{"formula": "product-side complex in the gas-phase protolytic ligand exchange IrCl3 + HI → IrCl2I + HCl", "case": "on the triplet surface", "xc": "PBE0-D3(BJ)//ωB97X-D3(BJ)", "remark": "not checked against measurements; strong spin-orbit coupling is left out", "enthalpy change from the free reactants at 298 K [kJ/mol]": -103.6}
{"formula": "amorphous Al2O3 with 7.2 OH per nm²", "case": "reaction O-H* + MoOCl4 → O-MoOCl3* + HCl at a full inhibitor layer of acetylacetone (enol) (bound by Hacac + OH* → C5H7O2* + H2O; 3.6 per nm²), less one molecule per cell,, 1.11 nm² cell, gas at 10 Pa", "xc": "transition-state theory on optB88-vdW//r2SCAN+rVV10", "remark": "not checked against measurements; from a constrained structure, not a true saddle; one patch of a glass that a learned potential made; the slab has a lower form; with estimated vibrations", "log10 of net reaction events per site per second at 250 °C, disregarding competing reactions": 4.1, "log10 of net reaction events per site per second at 400 °C, disregarding competing reactions": 3.8, "log10 of net reaction events per site per second at 550 °C, disregarding competing reactions": 3.3}
{"formula": "single Ta-for-Si substitution 3.0 Å under the mixed Co–Si termination of CoSi(100)", "xc": "BEEF-vdW on rescaled rev-vdW-DF2 geometries", "remark": "the same calculation in rev-vdW-DF2 missed its lab check on pure metals", "E_seg (vs. equivalent site 4.4 Å deep, negative when this site is preferred) [eV]": -0.07}
{"formula": "gas-phase reaction [GaCl2I]2 → 2 GaCl2I", "xc": "ωB97M-V//PBE0-D3(BJ)", "reaction enthalpy for dissociation at 298 K [kJ/mol]": 90.6, "free energy change ΔG for the reaction at 298 K, 1 bar [kJ/mol]": 36, "free energy change ΔG for the reaction at 500 K, 1 bar [kJ/mol]": -4, "free energy change ΔG for the reaction at 700 K, 1 bar [kJ/mol]": -43}
{"formula": "wurtzite gallium mononitride", "case": "B_Ga-Va_N complex, ground-state structure at each charge state q", "xc": "DFT-HSE06", "remark": "not checked against measurements", "P_min (q = +3, EF at VBM), lowest principal value of the elastic dipole tensor Pij (P > 0 for expansion) [eV]": -8.0, "elastic dipole P_mid (intermediate eigenvalue, positive for outward expansion of the crystal), charge +3, EF = VBM [eV]": 0.8, "maximum principal elastic dipole, charge +3, EF − E_VBM = 0 (positive for expansion) [eV]": 10.7}
{"formula": "polar Pca2₁ phase of Hf0.5Zr0.5O2 with 3.12 cat.% Ca and compensating vacancies on 1.56% of O sites", "case": "(001) film, +2% biaxial strain, one Zr16Hf15CaO63 SQS", "xc": "DFT-r2SCAN", "remark": "not checked against measurements", "unit-cell parameter a [angstrom]": 5.374, "b [angstrom]": 5.157, "c [angstrom]": 5.042}
{"formula": "amorphous InGaZnO4", "case": "O atom (bonded to 1 In and 2 Ga; 3.19 Å from the defect) at interstitial H (charge -1; as H on metal; nearest metals In at 1.8 Å, In at 2.0 Å, Ga at 3.0 Å, Ga at 3.0 Å and In at 3.1 Å)", "xc": "DFT-r2SCAN", "remark": "not checked against measurements; a learned potential made the glass; usually not the lowest form at this charge; includes a lasting rearrangement of the glass; without the cell's charged background, about 0.2 eV higher per unit of positive charge; with the core hole its sign may differ", "O 1s binding energy shift in the initial-state approximation, relative to the O mean in the pristine film [eV]": 0.32, "initial-state ΔBE(O 1s) vs. the same atom without the defect [eV]": 0.19}
{"formula": "bare Si0.5Ge0.5(100) slab with surface dimers buckled in a p(2 × 2) pattern", "case": "N atom (bonded to 2 C, and to Si of the surface) of intact adsorbed pyridine, adsorbate coverage of 0.82 per nm²", "xc": "r2SCAN on r2SCAN+rVV10 geometries", "remark": "one random arrangement of the alloy", "initial-state Bader charge of N (no core hole) [e]": -1.54}
{"formula": "a-SiO2 (4.1 OH/nm²) bearing O-MoOCl3* from O-H* + MoOCl4 → O-MoOCl3* + HCl", "case": "reaction MoOCl3* + H2 → MoHOCl2* + HCl, supercell area 1.45 nm², p_gas = 10 Pa", "xc": "transition-state theory on ωB97M-V//r2SCAN+rVV10", "remark": "not checked against measurements; one patch of a glass that a learned potential made; the slab has a lower form", "log10 of net reaction events per site per second at 150 °C, disregarding competing reactions": -12.3, "log10 of net reaction events per site per second at 250 °C, disregarding competing reactions": -9.5, "log10 of net reaction events per site per second at 350 °C, disregarding competing reactions": -7.5, "log10 of net reaction events per site per second at 450 °C, disregarding competing reactions": -6.1}
{"formula": "the 180° domain wall on (010) in polar orthorhombic (Pca21) Hf0.929Ce0.071O2", "case": "with the tetragonal pattern reversed and the polar layers in register, which is locally Pbca, one random arrangement of 168 sites", "xc": "r2SCAN+rVV10", "monodomain lattice parameter a [angstrom]": 5.254, "lattice constant b (of a single domain) [Å]": 5.051, "c-axis length of the single-domain crystal [angstrom]": 5.076}
{"formula": "interstitial Bi in amorphous Si3N4", "case": "q = +1, midgap Fermi level, mean over the most stable site in each supercell", "xc": "HSE06 on r2SCAN geometries", "remark": "not checked against measurements; a learned potential made the glass; the guest binds to a flaw of the glass in some cells", "solution energy relative to a free Bi atom [eV]": 1.33}
{"formula": "isolated neutral As–Xe atom pair", "case": "ΔE = E_pair − ΣE_atom, lowest electronic state identified", "xc": "scalar-relativistic r2SCAN", "remark": "not checked against measurements", "interaction energy at a separation of 0.3 Å [eV]": 10473.1, "interaction energy at a separation of 0.35 Å [eV]": 7115.7, "interaction energy at a separation of 0.4 Å [eV]": 4973.8, "interaction energy at a separation of 0.45 Å [eV]": 3502.1, "interaction energy at a separation of 0.5 Å [eV]": 2545.3, "interaction energy at a separation of 0.6 Å [eV]": 1449.5}